[HSE06 hybrid DFT] SrB2O3F2 [P321, trigonal]: ΔHf = -3.0 eV per atom
[r2SCAN+rVV10] YCo3Ni2 intermetallic [P6/mmm, hexagonal]: ΔHf = -0.1 eV per atom
[GGA-PBE] magnesium titanium hydride MgTi10H8 [I4/mmm, tetragonal]: ΔHf = -0.3 eV per atom
[r2SCAN+rVV10] Cu3TeS3Cl [R3m]: ΔHf = -0.3 eV per atom
[r2SCAN meta-GGA] Na2PdH6 [Fm-3m]: ΔHf = -0.2 eV per atom
[r2SCAN+rVV10] NiC3Bi [R-3m, rhombohedral]: ΔHf = 0.1 eV per atom
[r2SCAN meta-GGA] Y2LaO3Br3 [Pmmn, orthorhombic]: ΔHf = -3.2 eV per atom
[r2SCAN meta-GGA] Be4MoO3N2 [Pmn21]: ΔHf = -2.1 eV per atom
[r2SCAN+U] cesium rubidium iron fluoride Cs5Rb2Fe2F11 [Cmmm, orthorhombic]: ΔHf = -2.8 eV per atom
[r2SCAN+U] sodium vanadium molybdenum oxide NaVMoO6 [Cm, monoclinic]: ΔHf = -2.2 eV per atom
[r2SCAN+rVV10] lead sulfide PbS [Cmcm, orthorhombic]: ΔHf = -0.7 eV per atom; vs experiment: PbS (Fm-3m): formation enthalpy = -100 kJ/mol (298 K)
[r2SCAN meta-GGA] Sn5GeAs4 [P3m1, trigonal]: ΔHf = 0.0 eV per atom
[r2SCAN+D4] GeH2Br2 [C2/c]: ΔHf = -0.3 eV per atom
[r2SCAN+U] LiCoAlF6 [P312]: ΔHf = -3.2 eV per atom
[r2SCAN+U] Ba2Co2O5 [Cc]: ΔHf = -2.0 eV per atom
[r2SCAN meta-GGA] IrZnGa intermetallic [Pmmm, orthorhombic]: ΔHf = -0.4 eV per atom
[r2SCAN meta-GGA] CsCo2F6 [Fd-3m]: ΔHf = -2.5 eV per atom
[r2SCAN meta-GGA] rubidium copper chloride Rb3CuCl5 [C2/c, monoclinic]: ΔHf = -1.7 eV per atom
[GGA-PBE] Li2HfS3 [C2/m]: ΔHf = -1.5 eV per atom
[r2SCAN meta-GGA] TiTaB4 [P6/mmm]: ΔHf = -0.9 eV per atom
[GGA-PBE] cubic CdTlF3: ΔHf = -2.0 eV per atom
[r2SCAN meta-GGA] barium lutetium zinc oxide BaLu2ZnO5 [Pnma, orthorhombic]: ΔHf = -3.1 eV per atom
[GGA-PBE] Hf3Ge2O10 [P1, triclinic], ISPIN = 1: ΔHf = -2.6 eV per atom
[r2SCAN meta-GGA] GdCu4In intermetallic [F-43m, cubic]: ΔHf = -0.3 eV per atom